Computed values

- Cd3SeS2 (Fdd2): r2SCAN+rVV10 lowest optical phonon frequency ω_opt(Γ) 30 cm-1, maximum zone-center phonon frequency with LO-TO splitting 297 cm-1, average polar-mode frequency ⟨ω⟩ 204 cm-1
- ordered Rb0.75Li0.25Br (C2/m): HSE calculated band gap 4.88 eV
- NaHoF4 (sodium holmium fluoride) (I41/a), gap: HSE06, wavelength: 589, thickness: 500: r2SCAN with independent particles and HSE06's gap, at 589 nm (remark: 4f levels left out) refractive index at 589 nm (for photon energies below the direct gap) 1.47, optical birefringence at λ = 589 nm (provided ħω is below the direct bandgap) 0.007
- Pt2TiO6 (C2/m): r2SCAN+U magnetic moment per atom 0.00 μB/atom
- TaON (P21/c): r²SCAN formation energy from the elements -2.12 eV/atom
- In4Al15BAs20(001) surface (P1): r2SCAN+rVV10 specific surface energy 0.80 J/m2
- AgGaAlP5 (I-4): r²SCAN bulk elastic modulus 88 GPa
- Hf4Ta3Mo4Os (R3m): r²SCAN formation energy from the elements -0.21 eV/atom
- NaBiTe2 (Fd-3m): r²SCAN G-modulus 19 GPa, modulus of elasticity 47 GPa
- MgMnF4 (Cmmm): r2SCAN+U calculated band gap 3.89 eV
- Zr2TiS3Br3 (Pmmn), wavelength: 633, thickness: 10: r2SCAN+rVV10 CIELAB a* 3, b* (yellowness/blueness) -11, chroma C* 12, solar absorptance αs (flat surface) 63 %, luminous transmittance in daylight (10 nm film) 76 %, bandwidth of hyperbolic dispersion 1.63 eV
- WSi2As4 (R3m): r²SCAN magnetic moment per atom 0.00 μB/atom
- Cs3ScB2O6 (P21/c), temperature: 300: Boltzmann equation in PET-MAD, on a structure that the potential relaxed and DFT didn't proportion of lattice thermal conductivity due to interband phonon tunnelling at room temperature (Boltzmann transport, machine-learned interatomic potential) 35.05 %, four-phonon scattering rate normalized to the total rate for heat-carrying phonons at room temperature (BTE with MLP force constants) 12.0 %, phonon MFP at 50% of cumulative κL at room temperature from the Boltzmann transport equation with an MLIP 9.7 nm, lattice thermal conductivity along the a axis at room temperature from the Boltzmann transport equation with a machine learning interatomic potential 0.75 W/mK, lattice thermal conductivity along the b axis at room temperature from the Boltzmann transport equation with a machine-learning potential 0.73 W/mK, κL along c at room temperature (MLIP-BTE) 0.50 W/mK
- CoPtO2 (R-3m), gap: HSE06: an index that was given by hand (remark: with an index that was given by hand) two-pitch best-focus delta of the mask 6.2 nm, absorber thickness for OD = 3 at λ = 193 nm 70 nm, contrast of the reticle's dense line/space pattern 98.8 %, film n at 193 nm 2.00, extinction coefficient k of the film at 193 nm 1.52
- TbNi4Au (F-43m): r²SCAN calculated density 11.82 g cm⁻³, energy relative to the most stable decomposition products 31 meV per atom, DOS(EF) 0.80 per eV per atom
- SrIn2SnO6(10-14) surface (R3): r²SCAN specific surface energy 1.30 J/m2
- chalcopyrite BeSiAs2 (I-42d): r2SCANh, of the electrons alone, at long wavelengths refr. index 3.025, birefringence Δn 0.016
- NaBi2NbO6 (Pa-3), (100) surface: r2SCAN+U specific surface energy 0.67 J/m2
- Sr2Hg4Nb3O10 (Cmmm): r2SCAN+rVV10 magnetic moment per atom 0.00 μB/atom
- LuTi2B4C (R-3m): r²SCAN ρph(300 K) along the best-conducting direction (r2SCAN) 9.21 micro-ohm cm, ratio of the largest to the smallest principal resistivity calculated with r2SCAN 1.24, electrical resistivity due to phonon scattering at 77 K, calculated with Ziman's formula and the r2SCAN functional 0.50 micro-ohm cm, temperature coefficient of the phonon-limited resistivity at room temperature in r2SCAN 0.529 % per K, Drude scattering time τ at room temperature 24.7 fs, Drude plasma frequency calculated with r2SCAN 4.48 eV
- Ag2GaAl3 (P-3m1): r²SCAN magnetic moment per atom 0.00 μB/atom
- gamma-CuI (F-43m): r²SCAN calculated smallest direct band-gap energy Eg,dir 1.67 eV [experiment: band gap 3.06 eV (sphalerite, 298 K)]
- ZnSi2PN5 (P21), (100) surface: r²SCAN specific surface energy 1.42 J/m2
- K3NiO4 (Fmm2): r2SCAN+U bulk elastic modulus 35 GPa